First-principles data

crystal & symmetry & case & theory & ionisation energy [eV] \\
\hline
Al3PAs2 & P3m1 & (11-20) surface, 6.0 Å film & PBE & 5.4 \\